{"formula": "Si-I", "case": "complex of gallium at a substitutional site and aluminum at a substitutional site, charge -1, spin 1/2, about C3v symmetry, nucleus: Si with 3 Si at 2.34 to 2.36 Å and 1 Ga at 2.37 Å, 2.37 Å from the atom with the most spin, mean of 3 alike", "xc": "hybrid DFT (HSE06)", "net spin on the atom (in its Voronoi cell) [electrons]": 0.029, "net s spin on the atom (in its PAW sphere) [electrons]": 0.001, "net p spin on the atom (in its PAW sphere) [electrons]": 0.007, "net d spin on the atom (in its PAW sphere) [electrons]": 0.003}